- ligand-exchange equilibrium [Sn(H2O)5]²⁺ + C2H7NO ⇌ [Sn(C2H8NO)(OH)(H2O)2]²⁺ + 2 H2O in water, ligand, in any protonation state: ethanolamine: r²SCAN-D4/SMD//B3LYP-D4 with 12 explicit outer waters (remark: the same calculation in ωB97M-V/SMD missed its lab check; the method's mean absolute error on like measurements is 1.9 log units) log10 of the association constant at 25 °C 5.4
- ligand exchange reaction [Ni(C3H4N2)(H2O)5]²⁺ + C3H4N2 → [Ni(C3H4N2)2(H2O)4]²⁺ + H2O in water, ligand, in any protonation state: pyrazole: r²SCAN-D4/SMD//B3LYP-D4 with no outer waters (remark: the same calculation in ωB97M-V/SMD missed its lab check; the method's mean absolute error on like measurements is 8.8 log units) log10 of the association constant at 25 °C 2.7
- formation of [Sn(NH3)5]²⁺ from [Sn(NH3)4]²⁺ and NH3 in water: DLPNO-CCSD(T)/CBS//B3LYP-D4 plus ωB97M-V/SMD solvation with no outer waters (remark: the same calculation in ωB97M-V/SMD missed its lab check; the method's mean absolute error on like measurements is 9.5 log units) log10 of the association constant at 25 °C -3.2
- the aqueous equilibrium [Fe(H2O)6]³⁺ + C2H3N3 ⇌ [Fe(C2H3N3)(H2O)5]³⁺ + H2O, ligand, in any protonation state: 1,2,3-triazole: LC-ωPBE-D3(BJ)/SMD//B3LYP-D4 with no outer waters (remark: the same calculation in ωB97M-V/SMD missed its lab check; the method's mean absolute error on like measurements is 8.8 log units) log10 of the association constant at 25 °C 2.5